Simulation summary

- the reaction Al(N(CH3)2)3I* → Al(N(CH3)2)3* + I* on Al-terminated Al3Ti(110): rev-vdW-DF2 d_TS(Al-I), breaking bond 3.52 angstrom, magnitude of the imaginary frequency at the transition state in the rigid-slab approximation 33 cm-1, q_Bader(ads) at the TS -1.17 e, zero-point energy correction to the forward activation energy -0.04 eV
- decomposition of chemisorbed or physisorbed AlClI3 to surface-bound AlClI2 and I on Al/Co-terminated CoAl(110): rev-vdW-DF2 (remark: the saddle is mainly another motion than the bond's breaking) d_TS(Al-I), breaking bond 2.73 angstrom, magnitude of the imaginary frequency at the transition state in the rigid-slab approximation 53 cm-1, q_Bader(ads) at the TS -0.37 e, zero-point energy correction to the forward activation energy -0.01 eV
- Al(C2H5)2I* → Al(C2H5)2* + I* on the Al-terminated Al3Ta(110) surface: rev-vdW-DF2 d_TS(Al-I), breaking bond 3.10 angstrom, magnitude of the imaginary frequency at the transition state in the rigid-slab approximation 11 cm-1, q_Bader(ads) at the TS -0.84 e, zero-point energy correction to the forward activation energy -0.01 eV
- *Al(CH3CH(CH2)CH3)3I → *Al(CH3CH(CH2)CH3)3 + *I over θ-CuAl2(001) (Al-terminated): rev-vdW-DF2 d_TS(Al-I), breaking bond 3.56 angstrom, magnitude of the imaginary frequency at the transition state in the rigid-slab approximation 27 cm-1, q_Bader(ads) at the TS -0.83 e, zero-point energy correction to the forward activation energy 0.01 eV
- the reaction AlFI3* → AlFI2* + I* on Al-terminated γ-TiAl(110): rev-vdW-DF2 d_TS(Al-I), breaking bond 2.72 angstrom, magnitude of the imaginary frequency at the transition state in the rigid-slab approximation 58 cm-1, q_Bader(ads) at the TS -1.03 e, zero-point energy correction to the forward activation energy -0.01 eV
- AlI* → Al* + I* on Mo(321): rev-vdW-DF2 d_TS(Al-I), breaking bond 3.33 angstrom, magnitude of the imaginary frequency at the transition state in the rigid-slab approximation 27 cm-1, q_Bader(ads) at the TS 0.11 e, zero-point energy correction to the forward activation energy 0.00 eV
- the reaction Al(CH3CH(CH2)CH3)3I* → Al(CH3CH(CH2)CH3)3* + I* on Al/Sc-terminated Al3Sc(111): rev-vdW-DF2 d_TS(Al-I), breaking bond 3.77 angstrom, magnitude of the imaginary frequency at the transition state in the rigid-slab approximation 21 cm-1, q_Bader(ads) at the TS -0.80 e, zero-point energy correction to the forward activation energy -0.01 eV
- decomposition of chemisorbed or physisorbed AlHI2 to surface-bound AlHI and I on Al/Rh-terminated RhAl(110): rev-vdW-DF2 d_TS(Al-I), breaking bond 3.98 angstrom, magnitude of the imaginary frequency at the transition state in the rigid-slab approximation 4 cm-1, q_Bader(ads) at the TS 0.36 e, zero-point energy correction to the forward activation energy -0.01 eV
- decomposition of chemisorbed or physisorbed AlHI2 to surface-bound AlHI and I on Al/Ir-terminated IrAl(110): rev-vdW-DF2 (remark: the barrier may be too low, as DFT didn't follow the whole path) d_TS(Al-I), breaking bond 3.28 angstrom, magnitude of the imaginary frequency at the transition state in the rigid-slab approximation 22 cm-1, q_Bader(ads) at the TS 0.48 e, zero-point energy correction to the forward activation energy -0.02 eV